Calculated properties

- Fe₂TiSi (Fm3̄m), temperature: 300, grain: 50: Boltzmann equation in the hybrid HSE06 mean phonon thermal conductivity at 300 K from Boltzmann transport with the HSE06 hybrid functional 98.75 W/m-K, κ_L along the lowest-κ direction at 300 K (HSE06, BTE) 98.75 W/m-K, max-to-min anisotropy ratio of the phonon thermal conductivity at 300 K from HSE06 BTE calculations 1.00, average phonon broadening relative to mode frequency at 300 K from the BTE with the HSE06 hybrid functional 0.10 %, relative coherence contribution to the lattice thermal conductivity at 300 K (BTE, HSE06) 0.00 %, direction-averaged κ_L for 50 nm grains at 300 K from the HSE06 phonon BTE 38.63 W/m-K